Simulation summary

Sr₂GaTaO₆ in R3̄, No. 148
functional: HSE06
calculated band gap: 5.75 eV

HfIr₅Be₂ in P4/mmm, No. 123
functional: r2SCAN
calculated band gap: 0.00 eV

LiCuPO₄ in I4̄, No. 82
functional: vdW-DF3-opt2
volume: 11.5 Å³ per atom

spinel FeGa₂O₄
functional: r2SCAN+rVV10
volume: 10.4 Å³ per atom

Pb(PF6)F in P-1
functional: LDA
volume: 11.6 Å³ per atom

PbGd2Te4 in P2/m
functional: r2SCAN+rVV10
net magnetic moment: 0.00 μB per atom

KSrAs in P4/nmm, No. 129
functional: HSE06
calculated least direct gap: 1.68 eV

elpasolite Cs₂KGaF₆
functional: PBE
density: 4.22 g/cm³
energy above competing phases: -35 meV/atom
cohesive energy: 4.00 eV/atom

MnCm2O4 in I4/mmm
functional: r2SCAN+U
volume: 14.0 Å³ per atom

BaRu2Sb2 in I4/mmm
functional: the learned potential PET-MAD, at its own relaxed structure and not DFT's
volume, as a learned potential alone relaxes it: 24.83 Å³ per atom
formation energy, as a learned potential alone relaxes it: -0.532 eV per atom
energy above rivals, as a learned potential alone relaxes it: 52 meV per atom

LuMn2SiC in Cmcm
functional: r2SCAN
largest atomic moment: 2.08 μB
magnetisation: 0.00 T
size of the spin polarisation at Fermi level: 0.0 %
lead of parallel spins over the best other order: -10 meV per magnetic atom

Na₂LiScO₂(N₃)₂ in C2/m, No. 12
functional: DD-r2SCANH
excess of the least direct gap over the band gap by DD-r2SCANH: 0.32 eV

Cs₂EuMg₂Te₄ in Ibam, No. 72
functional: PBE
formation energy: -1.13 eV per atom

Ba₂AgIO₆ in Fm3̄m, No. 225
functional: HSE06
calculated band gap: 1.68 eV

CoSn(BO₃)₂ in R3̄, No. 148
functional: r2SCAN+rVV10
calculated least direct gap: 1.86 eV

Li₃(BF₄)F₂ in P2₁/m, No. 11
functional: PBE
calculated least direct gap: 7.57 eV

Sr₃La₂Hf₃O₁₂ in P1, No. 1
functional: r2SCAN+rVV10
density: 7.30 g/cm³
energy above competing phases: 67 meV/atom
cohesive energy: 7.08 eV/atom

PbMnFe₄O₈ in P31m, No. 157
functional: r2SCAN+U
formation energy: -1.63 eV per atom

K₂CuAlP₂ in P4₂/m, No. 84, compare: mixture
functional: BEEF-vdW against the same mixture
energy in BEEF-vdW above the mixture of its competing phases: 27 meV per atom

MnAs2O6 in P-31m
functional: r2SCAN+U
density: 5.29 g/cm³

SrIr₂ in Fd3̄m, No. 227
functional: r2SCAN
density: 13.73 g/cm³
cohesive energy: 5.67 eV/atom
states at Fermi level: 0.63 per eV per atom

Th₂ICl₇ in C2, No. 5
functional: HSE06
calculated band gap: 4.04 eV

Pd₄Sn in I4/m, No. 87
functional: PBE
shear modulus: 35 GPa
Young's modulus: 99 GPa

TeSeO4 in Ima2
functional: HSE06
calculated least direct gap: 4.31 eV